{"formula": "BH₂Cl adsorbed on the Mo(111) surface", "xc": "detailed balance with unit sticking on RPBE//rev-vdW-DF2", "remark": "the same calculation in rev-vdW-DF2 missed its lab check on binding energies; some starts fell apart, so it may be short-lived", "log10 of the desorption rate constant in s⁻¹ (200 °C)": -2.7, "log10 of the desorption rate constant in s⁻¹ (300 °C)": 0.7, "log10 of the desorption rate constant in s⁻¹ (400 °C)": 3.0}